hexagonal LiYO2 (P63/mmc) by HSE06 hybrid DFT => energy of formation -3.0 eV per atom
rhombohedral Au4AgPt2Ru (R-3m) by GGA-PBEsol => energy of formation 0.2 eV per atom
rhombohedral Co3Ge2S2 (R-3m) by BLYP => energy of formation -0.1 eV per atom
tetragonal Zn5Pd4 (I4/mmm) by PET-OMat-S (machine-learned potential) => energy of formation -0.4 eV per atom
cubic GaNi2Mg (Pm-3m) by GGA-PBEsol => energy of formation -0.3 eV per atom
tetragonal GaLaSrO4 (I4mm) by WC => energy of formation -2.9 eV per atom
trigonal Ga2Pt3 (P-3m1) by GGA-PBEsol => energy of formation -0.4 eV per atom
monoclinic Zr4PSe5 (C2/m) by DFT-LDA (remark: doubtful: it includes the strain energy of another functional's geometry) => energy of formation -1.4 eV per atom
tetragonal ordered HfIrCoIn0.5Ga0.5 (P-4m2) by OFR2 (remark: doubtful: it includes the strain energy of another functional's geometry) => energy of formation -0.5 eV per atom
hexagonal NiZr2SbP (P63/mmc) by MACE-MPA-0 (machine-learned potential) => energy of formation -0.9 eV per atom
orthorhombic ZrSiO4 (Pmmm) by MACE-MPA-0+D3(BJ) (machine-learned potential) => energy of formation -2.9 eV per atom [experimental value: ZrSiO4 (zircon, I41/amd): formation enthalpy -2033.4 kJ/mol, or -3.5125 eV/atom (298 K)]
triclinic Li2HSbS4 (P1) by GGA-PBEsol => energy of formation -0.6 eV per atom
orthorhombic Co2Ru2NbTi (Imm2) by OFR2 (remark: doubtful: it includes the strain energy of another functional's geometry) => energy of formation -0.2 eV per atom
MgCu7O8 (Cm) by r2SCAN meta-GGA => energy of formation -0.8 eV per atom
ZrSc5Ru8In2 (P2/m) by MACE-MPA-0 (machine-learned potential) => energy of formation -0.4 eV per atom
CuAg3 (Pm-3m) by PET-OMat-S (machine-learned potential) => energy of formation 0.1 eV per atom
orthorhombic IrFeN4 (P21212) by OFR2 (remark: doubtful: it includes the strain energy of another functional's geometry) => energy of formation 0.1 eV per atom
hexagonal TaBaO3 (P63/mmc) by GGA-PBEsol => energy of formation -3.0 eV per atom
vacancy-ordered double perovskite Rb2SeBr6 by PET-MAD-S 1.6 (machine-learned potential) => energy of formation -1.2 eV per atom
trigonal NiCo2ZrSi5 (P3m1) by OFR2 (remark: doubtful: it includes the strain energy of another functional's geometry) => energy of formation -0.5 eV per atom
Ir4Rh4Zn4MgAl3 (P-42m) by PET-OMAD-S (machine-learned potential) => energy of formation -0.6 eV per atom
tetragonal CuRuNb (I4mm) by SG4 => energy of formation -0.1 eV per atom
orthorhombic Al2Ni2AgCu (Amm2) by r2SCAN meta-GGA => energy of formation -0.3 eV per atom
Zr6FeHg5 (Immm) by PET-OMat-S (machine-learned potential) => energy of formation -0.1 eV per atom